Simulation summary

wurtzite GaP (space group P63mc), -0.8% biaxial strain in the (10-10) plane | GFN1-xTB (tight binding) | E(ε) − E(0) 1.303 meV/atom | average in-plane normal stress (+ tensile, − compressive) -1.174 GPa
ordered LiCl₀.₅Br₀.₅ (space group R-3m), +2.25% shear strain between [1-100] and [0001] | LDA | E(ε) − E(0) 0.678 meV/atom | stress in shear 0.558 GPa
HfN₃NbZr (space group Imm2), +1% uniaxial strain along [100] | PET-MAD-S 1.6 (machine-learned potential) | E(ε) − E(0) 0.820 meV/atom | uniaxial stress (+ tensile, − compressive) 2.322 GPa
ordered Ge₀.₂₅Si₀.₇₅ (space group P3m1), -2.4% biaxial strain in the (0001) plane | PBE | E(ε) − E(0) 16.69 meV/atom | average in-plane normal stress (+ tensile, − compressive) -5.414 GPa
pyrochlore La₂O₇Zr₂, -1% uniaxial strain along [111] | PBEsol | E(ε) − E(0) 1.125 meV/atom | uniaxial stress (+ tensile, − compressive) -2.379 GPa
AlCoLa₂O₆ (space group P4/mmm), +2% biaxial strain in the (100) plane | MACE-MPA-0 (machine-learned potential) | E(ε) − E(0) 8.799 meV/atom | average in-plane normal stress (+ tensile, − compressive) 5.985 GPa
Ti3VO8 (space group Immm), -1% uniaxial strain along [010] | CHGNet 0.3.0 (machine-learned potential) | E(ε) − E(0) 0.535 meV/atom | uniaxial stress (+ tensile, − compressive) -1.551 GPa
Ge₂Sc₂Te₅ (space group P-3m1), +1% biaxial strain in the (11-20) plane, other dimensions held | r²SCAN+rVV10 | E(ε) − E(0) 1.300 meV/atom | average in-plane normal stress (+ tensile, − compressive) 0.770 GPa